compound, symmetry, case, method, remark, result, experiment
ordered Zr0.25Ti0.75Se2, R-3m, "two-dimensional crystal, 2-layer stack", HSE06+D3(BJ), doubtful, calculated band gap 0.20 eV, -
half-Heusler HfIrAs, F-43m, -, r2SCAN, -, B_0 178 GPa, -
NbMo3As6, Cm, "neutral missing Mo atom (v_Mo) (next to 6 As, 3 Mo and 2 Nb), supercell of 30 atoms", r2SCAN+D3(BJ)-ATM, -, DOS within ~0.4 eV of E_F 0.392 states/eV per atom, -
MgIrGe, P4/nmm, -, PBEsol, -, lowest zone-center optical phonon frequency (negative if imaginary) 96.44 cm⁻¹, -
Bi2O2Te, I4/mmm, "O-site Se (Se_O), substitution level 1/10", SevenNet-0 (machine-learned potential), -, substitutional energy 3.23 eV, -
ordered InAs0.6Sb0.4, C2/m, "neutral As-on-In antisite (As_In) (site 1 of 3), supercell of 30 atoms", LDA, -, DOS within ~0.4 eV of E_F 0.514 states/eV per atom, -
CsKZn2P2, C2/m, -, PBEsol, -, mean atomic volume 25.6 A^3/atom, -
LaGa2Ge2, P-3m1, -, WC, -, calculated band gap 0.00 eV, -
Pb4SnTe5, I4/mmm, "(001) surface, 16.0 Å film", HSE06, -, calculated band gap 0.95 eV, "Pb0.8Sn0.2Te (alloy, Fm-3m): band gap = 0.21 eV (300 K, p-type, near-surface region, from extrapolation of capacitance curve, electrolyte capacitance-voltage)"
TaV3CrRh, Pm, -, HSE06, -, calculated band gap 0.00 eV, -
Ta3Nb2VC6, P3m1, -, r2SCAN, -, DOS within ~0.4 eV of E_F 0.355 states/eV per atom, -
La2Pd5P2, P4/mmm, "neutral C interstitial (C_i), supercell of 36 atoms", r2SCAN, -, DOS within ~0.4 eV of E_F 0.322 states/eV per atom, -
TiRu3Al2, P4/mmm, "neutral Ru-on-Al antisite (Ru_Al), supercell of 24 atoms", r2SCAN, -, DOS within ~0.4 eV of E_F 0.575 states/eV per atom, -
ScIrAu2, P4/mmm, "neutral H interstitial, 32-atom cell, from the pure elements", HSE06, doubtful: it includes the strain energy of another functional's geometry, E_f 0.76 eV, -
CdZn2STe2, Imm2, "(010)-oriented surface, 12.8 Å thick film", PBEsol, -, E_vac − E_VBM 5.09 eV, -
Ga2Al3AsSb4, Cm, "(010)-oriented surface, 4.3 Å thick film", r2SCAN+D3(BJ)-ATM, -, calculated band gap 1.68 eV, -